We ran hybrid DFT (HSE06) on the tantalum interstitial in rhombohedral perovskite lanthanum aluminum oxide (remark: this charge state isn't settled) and found that its shortest Ta–O separation, defect charge +2 is 1.93 Å, its shortest Ta–O separation, defect charge +1 is 2.03 Å, its shortest Ta–O separation, defect charge 0 is 2.03 Å and its shortest Ta–O separation, defect charge -1 is 2.11 Å.